DFT-PBEsol run on Cl impurity at the fcc Cu Σ9[1-10](111)/(-1-15) asymmetric tilt grain boundary, solute coverage of one atom per 1.00 nm² (remark: only its sign in r2SCAN was checked against measurements) finished: Rice-Wang change in the work of separation per solute atom (negative if embrittling) (solute at its most stable site on either fracture surface) = -3.24 eV
DFT-r2SCAN run on bismuth at the coincidence interface joining Cu(111) to bcc Ta(110), areal solute density 1/0.78 nm⁻², commensurate 14:10 surface cells, θ = 10.2°, ε(Ta) = 3.1%, -2.7% (remark: this method missed its lab check; an idealized interface, with no sites tried inside the Ta; the conductor would break within itself first) finished: Rice-Wang change in the work of separation per solute atom (negative if embrittling) (solute on the Ta fracture surface) = -2.88 eV, change in the work of separation per area (solute on the Ta fracture surface) = -0.60 J/m²